First-principles data

Q: What does HSE06 give for the monoclinic CsMgInAs₂ (010) surface in C2/m (film 4.4 angstroms in thickness)?
A: The theoretical minimum vertical band gap is 1.907 eV.

Q: What does r2SCAN give for cubic Rb₂AgFeF₆ in Fm-3m (remark: not the ground state)?
A: The lattice constant a is 8.646 angstrom.

Task: estimate the HSE06 result for a substitutional Se impurity at the Ta site in rhombohedral double perovskite Ba₂BiTaO₆ (1-in-4 replacement) (remark: doubtful).
Answer: total spin moment ms of the cell 0.250 Bohr magnetons and largest atomic spin magnetic moment 0.080 Bohr magnetons

Q: What does r2SCAN+SOC give for a substitutional Mg impurity at the Zn site (site 1 of 2) in orthorhombic SrZn₃ in Pmmn (16.7% Mg-doped)?
A: The near-Fermi-level density of states (DOS, window half-width ≈ 0.4 eV) is 0.479 states/eV per atom.

Q: What does mBEEF give for the (010) surface of LaNi2Zn5 in Immm (3.6 Å film)?
A: The WF is 3.74 eV.

Task: estimate the r2SCAN result for YAlN2 in P4/mmm.
Answer: electron effective mass m* 0.13 m0

Q: What does HSE06 give for Pb at a substitutional site in hcp Al (1-in-48 replacement) (remark: doubtful)?
A: The substitutional energy is 1.49 eV.

Q: What does PBEsol give for a neutral Se-on-Sn antisite (next to 5 S and 1 Se) in monoclinic W₂Sn₂S₇Se in Cm (relative to the pure elements, supercell of 36 atoms)?
A: The defect formation enthalpy ΔHf is 1.48 eV.

Task: estimate the MACE-MPA-0 (machine-learned potential) result for triclinic In₂GaAlN₂P₂ in P1.
Answer: mixing enthalpy with respect to Cm In₃AlN₂P₂ and Cm Ga₃AlN₂P₂ -10.91 meV atom⁻¹

Q: What does MACE-MPA-0 (machine-learned potential) give for the (110) surface of VW2Cr3 in P4/mmm (8.4 Å film)?
A: The surface energy is 2.93 J/m2.

Task: estimate the PBEsol result for a neutral native In interstitial in tetragonal ZrPdIn₂ in P4/mmm (relative to the pure elements, supercell of 32 atoms).
Answer: defect formation enthalpy ΔHf 4.59 eV

Task: estimate the HSE06 result for orthorhombic MgPb₄S₄Se in Imm2.
Answer: theoretical band-gap energy 0.92 eV

Task: estimate the r2SCAN result for hexagonal Pd₃Au₃Ag in P6₃/m.
Answer: lattice constant a 7.502 angstrom, unit-cell edge length c 4.703 angstrom, ρ 14.75 g/cm³, nearest-neighbor distance averaged over all atoms 2.787 angstrom and shortest interatomic contact 2.782 angstrom

Q: What does PBEsol give for a substitutional Te impurity at the S site (site 2 of 4) in a sheet of TaMo₃S₄Se₄ (1-in-12 replacement)?
A: The near-Fermi-level density of states (DOS, window half-width ≈ 0.4 eV) is 0.370 states/eV per atom.

Task: estimate the PBEsol result for the (100) surface of ZrTaCoSi2 in I-4m2 (3.8 Å film).
Answer: WF 4.00 eV

Task: estimate the PBEsol+DMFT result for Ti substituting for Al in Sr3Al2P4 in C2/c (12.5% Ti).
Answer: maximum long-time d-shell magnetic moment in the paramagnetic phase 0.860 Bohr magnetons and largest instantaneous d-shell moment m_inst 1.629 Bohr magnetons